First-principles data

Task: estimate the r²SCAN ΔSCF on r²SCAN+rVV10 geometries result for a surface Ni atom (bonded to 4 Si, and to Cl and W of the adsorbate; 0.4 Å above the adsorbate-free surface's top heavy atom) beside reacted WCl6 (split into Cl4W (on Ni and Si) and 2 × Cl (on Si)) on bare Pnma-NiSi(010) (shortest cell edge along b) (coverage 0.89 per nm²) (remark: its lab check passed, but had no case like this; the thin slab distorts; the surface is metastable, as it has a lower form; its calibration, in a metal, may not carry over; other products may be lower).
Answer: core-level Ni 2p3/2 binding energy (from the Fermi level, calibrated to one measured line) 853.00 eV

Q: What does r²SCAN ΔSCF on r²SCAN+rVV10 geometries give for a surface Ni atom (bonded to 6 Al and 4 Ni, and to Si and I of the adsorbate; 0.1 Å above the adsorbate-free surface's top heavy atom) beside reacted SiI4 (split into Si (on Al and Ni) and 4 × I (on Al and Ni)) on bare NiAl(110) (coverage 1.08 per nm²) (remark: its lab check passed, but had no case like this; other products may be lower)?
A: The core-level Ni 2p3/2 binding energy (from the Fermi level, calibrated to one measured line) is 852.86 eV, the core-level Ni 2p3/2 binding-energy shift (relative to the substrate's own line) is -0.01 eV, the initial-state part of the Ni 2p3/2 shift (relative to the substrate's own line) is 0.04 eV and the final-state (screening) part of the Ni 2p3/2 shift (relative to the substrate's own line) is -0.05 eV.